Q: What does DD-PBE0 on HSE06 geometries give for the Sc(Si)–Cl(C) pair in 4H-carborundum (space group P6₃mc) (4H polytype, charge +1, spin 1/2, on the quasi-cubic site of C and the quasi-cubic site of Si, about Cs symmetry, nucleus: Si with 4 C at 1.87 to 1.90 Å, 3.15 Å from the atom with the most spin, mean of 2 alike)?
A: The net spin on the atom (in its Voronoi cell) is 0.019 electrons.

Q: What does PBEsol on HSE06 geometries give for the Sc(Hf)–Lu(Hf) pair in monoclinic hafnium dioxide (space group P2₁/c) (charge -1, spin 1/2, about C1 symmetry, nucleus: Lu with 7 O at 2.14 to 2.33 Å, part of the defect, 2.24 Å from the atom with the most spin) (remark: this charge is never the stable one)?
A: The net spin on the atom (in its Voronoi cell) is 0.011 electrons.